Computed values

palladium thiophosphate (Pd3P2S8) (P-3m1), vanadium substituting for Pd by HSE06 hybrid DFT => E(+/0) - E_VBM 1.27 eV, E_CBM - E(+/0) 1.33 eV